Simulation summary

When a single Cu adatom at an A step (with a square microfacet), with Ta in every second site of its edge, of Cu(111) is calculated with transition-state theory on RPBE with r2SCAN+rVV10's prefactor (remark: the same calculation in r2SCAN+rVV10 missed its lab check on barriers; the added element's arrangement is assumed; only a scale, as the barrier is under 3 kT), the intralayer hop rate per path on the terrace, 25 °C is 1.8e+11 s⁻¹, the intralayer hop rate per path on the terrace, 100 °C is 2.9e+11 s⁻¹, the intralayer hop rate per path on the terrace, 250 °C is 5e+11 s⁻¹ and the intralayer hop rate per path on the terrace, 400 °C is 6.8e+11 s⁻¹.
We ran transition-state theory on PBEsol on one adsorbed Rh atom at an A-type step (square microfacet) of Rh(111) with an alternating Rh–Al step edge (remark: the same calculation in r2SCAN+rVV10 missed its lab check on barriers; the added element's arrangement is assumed) and found that its intralayer hop rate per path on the terrace, 25 °C is 5.7e+09 s⁻¹, its intralayer hop rate per path on the terrace, 100 °C is 1.9e+10 s⁻¹ and its intralayer hop rate per path on the terrace, 250 °C is 7.1e+10 s⁻¹.
We ran transition-state theory on PBEsol with r2SCAN+rVV10's prefactor on a Cu monomer at a close-packed step on Mo(110) (remark: the same calculation in r2SCAN+rVV10 missed its lab check on barriers) and found that its intralayer hop rate per path on the terrace, 25 °C is 3.7e+07 s⁻¹, its intralayer hop rate per path on the terrace, 100 °C is 2.9e+08 s⁻¹, its intralayer hop rate per path on the terrace, 250 °C is 3e+09 s⁻¹ and its intralayer hop rate per path on the terrace, 400 °C is 1.1e+10 s⁻¹.
When a single Ir adatom at a B step (with a triangular microfacet), with Zn in every second site of its edge, of Ir(111) is calculated with transition-state theory on r2SCAN+rVV10 (remark: this method missed its lab check on barriers; the adatom is metastable, as it's lower once it enters or rearranges the surface; the added element's arrangement is assumed), the intralayer hop rate per path on the terrace, 25 °C is 360000 s⁻¹, the intralayer hop rate per path on the terrace, 100 °C is 8.5e+06 s⁻¹, the intralayer hop rate per path on the terrace, 250 °C is 3.1e+08 s⁻¹ and the intralayer hop rate per path on the terrace, 400 °C is 2.3e+09 s⁻¹.
We ran transition-state theory on RPBE with PBEsol's prefactor on an isolated Ru adatom at the B-type step of Ru(0001), triangular microfacet, with every third step-edge site occupied by Ge (remark: the same calculation in r2SCAN+rVV10 missed its lab check on barriers; the adatom is metastable, as it's lower once it enters or rearranges the surface; functionals disagree on its spin; the added element's arrangement is assumed) and found that its intralayer hop rate per path on the terrace, 25 °C is 0.19 s⁻¹, its intralayer hop rate per path on the terrace, 100 °C is 89 s⁻¹, its intralayer hop rate per path on the terrace, 250 °C is 97000 s⁻¹ and its intralayer hop rate per path on the terrace, 400 °C is 4.7e+06 s⁻¹.